Simulation summary

tetragonal TaCoAl5 (P4/mmm)
functional: WC
D(E) averaged from about 0.4 eV below to about 0.4 eV above EF: 0.479 states/eV per atom

monoclinic SnPtSSe3 (Cm), free-standing 2D crystal, 2 layers
functional: vdW-DF2
cleavage energy: 0.27 J/m2

W3MoCr2 (P4/mmm), (101) surface, 11.6 Å film
functional: DFT-PBEsol
work function Φ: 4.26 eV

orthorhombic TaRh (Pmma), Ti(Ta) center (site 1 of 2), 1 in 12
functional: DFT (r2SCAN)
D(E) averaged from about 0.4 eV below to about 0.4 eV above EF: 0.813 states/eV per atom

rhombohedral Na2PbCdCl6 (R3), V(Cl)⁰ center (site 1 of 2), 30-atom cell, from the pure elements
functional: r²SCAN+rVV10
E_f: 3.78 eV

monoclinic Zr4SnSe10 (C2/m), free-standing 2D crystal, 2 layers
functional: BEEF-vdW
ionization potential (IP): 6.00 eV

VPt2S6 (P-3m1), Cr substituting for V, 1 in 4
functional: r²SCAN+rVV10
D(E) averaged from about 0.4 eV below to about 0.4 eV above EF: 0.269 states/eV per atom
electron spin polarization in an energy window around EF: 65.35 %
total magnetic moment per cell: 5.562 Bohr magnetons
largest atomic spin magnetic moment: 2.825 Bohr magnetons

orthorhombic Cs4H3Br (Pmmm), V(Cs)⁰ center (site 1 of 3), 32-atom cell
functional: HSE12
theoretical largest eigenvalue gap in the neighborhood of the Fermi level: 3.556 eV
total magnetic moment per cell: 1 Bohr magnetons
largest atomic spin magnetic moment: 0.178 Bohr magnetons

tetragonal Fe2ZnAl (P4/mmm), Zn(Fe)⁰ center, 32-atom cell, from the pure elements
functional: DFT (r2SCAN)
E_f: 0.33 eV

monoclinic InAl4As4Sb (Cm)
functional: DFT (r2SCAN)
cell volume per atom: 25.2 Å^3/atom

trigonal La3FeGa3Ge2 (P31m)
functional: hybrid DFT (HSE06)
D(E) averaged from about 0.4 eV below to about 0.4 eV above EF: 0.317 states/eV per atom

Ag2Cr2TiSe6 (P-31m), (10-11) surface, 8.3 Å film
functional: DFT-PBEsol
total magnetic moment per atom: 0.55 μB/atom

TaCuPt6 (P4/mmm)
functional: BEEF-vdW
D(E) averaged from about 0.4 eV below to about 0.4 eV above EF: 0.705 states/eV per atom

tetragonal Y8Si5As (I-4), As(Si)⁰ center (site 1 of 2), 28-atom cell, from the pure elements
functional: r²SCAN+rVV10
E_f: -1.50 eV

trigonal Y3Pt2AgIn3 (P31m), In(i)⁰ center, 27-atom cell
functional: hybrid DFT (HSE06)
D(E) averaged from about 0.4 eV below to about 0.4 eV above EF: 0.331 states/eV per atom

(11-20)-oriented rhombohedral Fe2CoNi4 surface (R3m), 6.2 Å film
functional: DFT-PBEsol
surface formation energy: 2.70 J/m2

La3IrPd2Sn3 (P-62m), (10-10) surface, 6.5 Å film
functional: DFT-PBEsol
D(E) averaged from about 0.2 eV below to about 0.2 eV above EF: 0.771 states/eV per atom

cubic VMo3 (Fm-3m), Cr(V) center, 1 in 8
functional: HISS
D(E) averaged from about 0.4 eV below to about 0.4 eV above EF: 0.389 states/eV per atom

(100)-oriented tetragonal In4SnTe5 surface (I4/mmm), 8.8 Å film
functional: DFT (r2SCAN)
work function Φ: 4.52 eV

tetragonal Nb5W3 (P4/mmm)
functional: DFT-PBEsol
cell volume per atom: 16.7 Å^3/atom

monoclinic Mg3Hf2ZrN6 (C2/m)
functional: M06-2X
theoretical energy band gap: 4.92 eV

orthorhombic AgMnTiS4 (Imma)
functional: hybrid DFT (HSE06)
remark: doubtful: it relaxed to a cell whose proportions differ from the given one's by over 8%
D(E) averaged from about 0.4 eV below to about 0.4 eV above EF: 0.058 states/eV per atom
largest atomic spin magnetic moment: 4.005 Bohr magnetons

MnPd4Cu4, film, in (110) orientation,, about 11 Å thick (on the ordered crystal's own axes), with Au for the outermost Cu
functional: hybrid DFT (HSE06)
D(E) averaged from about 0.2 eV below to about 0.2 eV above EF: 0.276 states/eV per atom
electron spin polarization in an energy window around EF: -2.93 %
largest atomic spin magnetic moment: 4.314 Bohr magnetons

orthorhombic Sc3InTi2Zn2N2 (Fmmm)
functional: DFT-PBEsol
heat of formation: -0.76 eV/atom